{"formula": "Fe₂O₃ (iron sesquioxide)", "sg": "C2/c", "xc": "r2SCAN+U", "energy of formation [eV/atom]": -1.63, "measured": "Fe2O3 (hematite, R-3c): formation enthalpy = -824.4 kJ/mol (298 K)"}
{"formula": "MnCoPtAl", "sg": "R-3m", "xc": "r2SCAN", "energy of formation [eV/atom]": -0.67}